Computed values

tantalum (space group Im$\bar{3}$m, No. 229), vacancy-assisted iron migration, substitutional on the Ta site, paired with V_Ta by optB86b-vdW on r2SCAN geometries -> magnetic moment of Fe (at the transition state) 1.82 μB
Ta2AlC (space group P63/mmc), Fe migration by the interstitial mechanism by r2SCAN -> magnetic moment of Fe (at the transition state) 2.02 μB, relaxation volume (at the transition state) 9.9 Å³, shortest Fe-Al distance (at the transition state) 2.25 Å, shortest Fe-Ta distance (at the transition state) 2.49 Å
Al (space group Fm-3m), Fe migration by the vacancy mechanism, on Al's site, paired with a vacancy of Al by r2SCAN -> magnetic moment of Fe (at the transition state) 2.73 μB, relaxation volume (at the transition state) -6.0 Å³, shortest Fe-Al distance (at the transition state) 2.51 Å
zirconium carbide (space group Fm$\bar{3}$m, No. 225), vacancy-assisted iron migration, substitutional on the Zr site, paired with V_Zr by RPBE on r2SCAN geometries -> magnetic moment of Fe (in the lowest state) 1.59 μB